Computed values

We ran r2SCAN meta-GGA on N-site O at an IDB* on the (10-10) plane in GaN (gallium nitride) (P6₃mc) (q = +1) (remark: not checked against measurements) and found that its E_seg at the site nearest the fault plane, negative for binding is -0.194 eV. When substitutional B on the Si site at the (111) intrinsic stacking fault in SiC (silicon carbide) (F-43m) (q = -1) is calculated with HSE06 on r2SCAN geometries (VASP) (remark: not checked against measurements; uncertain by about 0.01 eV from the potential step across the fault), the dopant segregation energy at the site closest to the fault plane, taken from the side of the polar fault with the lower dopant energy, negative values meaning segregation is favored is 0.130 eV and the minimum segregation energy over sites near the planar fault, for the side of the polar fault on which the defect has the lower energy, negative if bound to the fault is -0.009 eV. When Au on Ag's site at the intrinsic stacking fault on (111) in Ag (Fm-3m) is calculated with r2SCAN (VASP) (remark: not checked against measurements), the E_seg at the site nearest the fault plane, negative for binding is 0.004 eV and the ΔE_seg (most favorable site near the fault, negative = segregation favored) is 0.000 eV. When substitutional B on the Ti site 1.0 Å below the Si-terminated C49-TiSi₂(021) surface (axes a < c < b, B relaxes off the site) is calculated with BEEF-vdW on rescaled rev-vdW-DF2 geometries (remark: the same calculation in rev-vdW-DF2 missed its lab check on pure metals; the real surface would probably be partly covered by its own adatoms; a host atom moved far off its site; metastable, as a structure with a displaced host atom lies lower; reference state: a host atom moved far off its site), the E_segr from a like site at 4.5 Å depth to this site (negative if exothermic) is -1.08 eV. When Ge on Ir's site at the coherent twin boundary on (111) in Ir (Fm-3m) is calculated with PBEsol on r2SCAN geometries (remark: not checked against measurements), the E_seg at the site nearest the fault plane, negative for binding is -0.112 eV. When W substituting for Ru at the (10-12) coherent twin boundary in Ru (ruthenium) (P6₃/mmc) is calculated with PBEsol on r2SCAN geometries (remark: not checked against measurements), the segregation energy at the smaller site in the fault plane (negative = bound) is 0.035 eV and the ΔE_seg (most favorable site near the fault, negative = segregation favored) is -0.256 eV. We ran RPBE on r2SCAN geometries on Ti_Mo at the unstable stacking fault along the 1/2[1-11] slip path on (110) in Mo (molybdenum) (Im-3m) (remark: not checked against measurements) and found that its E_seg at the site nearest the fault plane, negative for binding is 0.044 eV and its ΔE_seg (most favorable site near the fault, negative = segregation favored) is 0.020 eV. We ran HSE06 on r2SCAN geometries on substitutional Zr on the B site at the (111) intrinsic stacking fault in BN (boron nitride) (F-43m) (q = +1) (remark: not checked against measurements) and found that its dopant segregation energy at the site closest to the fault plane, taken from the side of the polar fault with the lower dopant energy, negative values meaning segregation is favored is -0.738 eV. We ran RPBE on r2SCAN geometries on substitutional Ca on the Rh site at the (111) intrinsic stacking fault in Rh (rhodium) (Fm-3m) (remark: not checked against measurements) and found that its E_seg at the site nearest the fault plane, negative for binding is -0.210 eV. When Ru on Al's site at the antiphase boundary on (111) in Al3Sc (Pm-3m) (with a shift of 1/2[1-10]) is calculated with r2SCAN (VASP) (remark: not checked against measurements), the E_seg at the site nearest the fault plane, negative for binding is 0.073 eV, the ΔE_seg (most favorable site near the fault, negative = segregation favored) is -0.326 eV and the change in the fault energy per 1% of sites (of the Al sites, estimated for a dilute random solution) is 2.5 mJ/m². When substitutional Ni at a top-layer Si site of Co/Si-terminated CoSi(100) is calculated with r2SCAN+rVV10 on rescaled rev-vdW-DF2 geometries (remark: the same calculation in rev-vdW-DF2 missed its lab check on pure metals; the slab may have a lower magnetic state; magnetic, but relaxed without spin), the E_segr from a like site at 4.4 Å depth to this site (negative if exothermic) is 0.19 eV. We ran PBEsol on rescaled r2SCAN geometries (VASP) on Sc on Ga's site at the antiphase boundary on (110) in GaSb (F-43m) (charge 0) (remark: not checked against measurements) and found that its E_seg at the site nearest the fault plane, negative for binding is 0.496 eV and its ΔE_seg (most favorable site near the fault, negative = segregation favored) is -0.039 eV. When Pt on W's site at the top of the slip by 1/2[1-11] on (110) in W (Im-3m) is calculated with PBEsol on r2SCAN geometries (remark: not checked against measurements; the reference site may not be converged), the E_seg at the site nearest the fault plane, negative for binding is -1.229 eV. We ran HSE06 on r2SCAN geometries on Ge substituting for N at the I2 intrinsic stacking fault on (0001) in InN (indium nitride) (P6₃mc) (q = -1) (remark: not checked against measurements) and found that its dopant segregation energy at the site closest to the fault plane, taken from the side of the polar fault with the lower dopant energy, negative values meaning segregation is favored is -0.105 eV. We ran RPBE on r2SCAN geometries on interstitial oxygen at an intrinsic stacking fault on the (111) plane of Cu (copper) (Fm-3m) (remark: not checked against measurements) and found that its minimum segregation energy over the fault sites (E_seg < 0 when bound) is -0.221 eV. We ran PBEsol on rescaled r2SCAN geometries (VASP) on Mn on Ga's site at the antiphase boundary on (110) in GaP (F-43m) (after sliding sideways from the ideal structure, charge -1) (remark: not checked against measurements; the reference site may not be converged) and found that its E_seg at the site nearest the fault plane, negative for binding is 0.377 eV and its ΔE_seg (most favorable site near the fault, negative = segregation favored) is -0.113 eV. We ran PBEsol on rescaled r2SCAN geometries (VASP) on interstitial oxygen at an intrinsic stacking fault on the (111) plane of Ge (germanium) (Fd-3m) (q = 0) (remark: not checked against measurements) and found that its minimum segregation energy over the fault sites (E_seg < 0 when bound) is -0.106 eV. We ran RPBE on r2SCAN geometries on Zr_Al at the (112) APB in NiAl (nickel monoaluminide) (Pm-3m) (1/2[11-1] translation across the fault plane) (remark: not checked against measurements) and found that its E_seg at the site nearest the fault plane, negative for binding is -0.400 eV. When substitutional In on the Si site at the (111) intrinsic stacking fault in Si (silicon) (Fd-3m) (charge state 0, with its electron or hole retained, as under heavy doping) is calculated with r2SCAN (VASP) (remark: not checked against measurements), the E_seg at the site nearest the fault plane, negative for binding is -0.194 eV. When B on Si's site at the stacking fault on (110) in WSi2 (I4/mmm) (with a shift of 1/4[1-11]) is calculated with RPBE on r2SCAN geometries (remark: not checked against measurements), the E_seg at the site nearest the fault plane, negative for binding is -0.214 eV. We ran r2SCAN (VASP) on substitutional Ge on the Al site at the (111) intrinsic stacking fault in AlN (aluminum nitride) (F-43m) (q = +1) (remark: not checked against measurements; uncertain by about 0.02 eV from the potential step across the fault) and found that its dopant segregation energy at the site closest to the fault plane, taken from the side of the polar fault with the lower dopant energy, negative values meaning segregation is favored is 0.308 eV and its minimum segregation energy over sites near the planar fault, for the side of the polar fault on which the defect has the lower energy, negative if bound to the fault is 0.088 eV. We ran r2SCAN meta-GGA on Al-site Ru at the (110) generalized stacking fault, at the energy maximum along the [001] slip path, in RuAl (ruthenium aluminide) (Pm-3m) (remark: not checked against measurements; the reference site may not be converged; this method probably overstates the magnetism; the straight path's top, though a path that relaxes sideways is lower) and found that its E_seg at the site nearest the fault plane, negative for binding is 0.943 eV and its ΔE_seg (most favorable site near the fault, negative = segregation favored) is 0.015 eV. When substitutional Pt on the Ni site 0.7 Å below the Ni-terminated δ-Ni₂Si(100) surface (indexed with b < a < c) is calculated with BEEF-vdW on rescaled rev-vdW-DF2 geometries (remark: the same calculation in rev-vdW-DF2 missed its lab check on pure metals), the E_segr from a like site at 3.8 Å depth to this site (negative if exothermic) is -0.46 eV. We ran PBEsol on rescaled r2SCAN geometries (VASP) on substitutional Ti on the C site at the (111) intrinsic stacking fault in C (carbon) (Fd-3m) (q = 0) (remark: not checked against measurements) and found that its E_seg at the site nearest the fault plane, negative for binding is -0.635 eV. When substitutional Br on the Te site at the (111) intrinsic stacking fault in ZnTe (zinc telluride) (F-43m) (q = +1) is calculated with HSE06 on r2SCAN geometries (remark: not checked against measurements), the dopant segregation energy at the site closest to the fault plane, taken from the side of the polar fault with the lower dopant energy, negative values meaning segregation is favored is -0.005 eV. We ran r2SCAN meta-GGA on Ga on Al's site at the antiphase boundary on (110) in RhAl (Pm-3m) (with a shift of 1/2[1-11], after sliding sideways from the ideal structure) (remark: not checked against measurements) and found that its E_seg at the site nearest the fault plane, negative for binding is -0.224 eV. We ran PBEsol on r2SCAN geometries on Re substituting for Nb at the (112) coherent twin boundary in Nb (niobium) (Im-3m) (after a lateral shift from the ideal structure) (remark: not checked against measurements) and found that its E_seg at the site nearest the fault plane, negative for binding is 0.237 eV and its ΔE_seg (most favorable site near the fault, negative = segregation favored) is 0.064 eV. When a single Al-for-Ir substitution 0.6 Å under the terminating Si plane of IrSi(011) (cell edges b₀ < a₀ < c₀, Al sits off the site in the optimized structure) is calculated with BEEF-vdW on rescaled rev-vdW-DF2 geometries (remark: the same calculation in rev-vdW-DF2 missed its lab check on pure metals; reference state: a whole plane shifted sideways, so it may depend on the slab's size), the E_segr from a like site at 3.5 Å depth to this site (negative if exothermic) is 0.19 eV. We ran RPBE on rescaled rev-vdW-DF2 geometries on a single Ta-for-Co substitution 2.1 Å under the mixed Al–Co termination of CoAl(110) (remark: the same calculation in rev-vdW-DF2 missed its lab check on pure metals; reference state: run without spin, though it may be magnetic) and found that its E_segr from a like site at 4.1 Å depth to this site (negative if exothermic) is -1.32 eV. We ran r2SCAN (VASP) on substitutional Ca on the Al site at the (111) intrinsic stacking fault in Al (aluminum) (Fm-3m) (remark: not checked against measurements) and found that its E_seg at the site nearest the fault plane, negative for binding is -0.255 eV. We ran HSE06 on r2SCAN geometries on Al substituting for Zn at the I2 intrinsic stacking fault on (0001) in ZnO (zinc oxide) (P6₃mc) (q = +1) (remark: not checked against measurements) and found that its dopant segregation energy at the site closest to the fault plane, taken from the side of the polar fault with the lower dopant energy, negative values meaning segregation is favored is 0.129 eV and its minimum segregation energy over sites near the planar fault, for the side of the polar fault on which the defect has the lower energy, negative if bound to the fault is -0.008 eV.